| Formula | Space group | Functional | Remark | m_e* [mₑ] |
|---|---|---|---|---|
| Cs4Au2Cu2TeSe2S | P1 | GGA-PBEsol | doubtful: it relaxed to a cell whose proportions differ from the given one's by over 8% | 0.33 |
| AcLaTl2Se4 | P2/m, No. 10 | r²SCAN | doubtful | 1.04 |
| TiWO5 | Cm, No. 8 | MS0 | - | 0.86 |
| La4AsN3 | Pm-3m, No. 221 | LAK | - | 0.16 |
| Cs2SnBr2Cl2I2 | Fmmm, No. 69 | GGA-PBEsol | - | 0.33 |
| ordered Sn0.25Ge0.5Si0.25Se1.75S0.25 | P1, No. 1 | r²SCAN | - | 0.90 |
| ScAsS4 | I-4, No. 82 | MVS | - | 0.87 |
| AgBiOSe | P4/nmm, No. 129 | r²SCAN+D3(BJ)-ATM | - | 0.20 |